Simulation summary

| crystal | case | functional | remark | core-level Hf 4f binding-energy shift (relative to the mean line inside the orthorhombic HfO2) [eV] |
|---|---|---|---|---|
| HfO2 (orthorhombic, (100) orientation) on SiO2 (amorphous) | Hf atom (bonded to 7 O at 2.02 to 2.34 Å; 4.0 Å into the orthorhombic HfO2 from the interface) in a stack | r²SCAN ΔSCF on HSE06 geometries | atoms' shifts narrowly missed their lab check; one small model of the interface; the frozen core made Hf's shifts 21% too large in test molecules | -0.07 |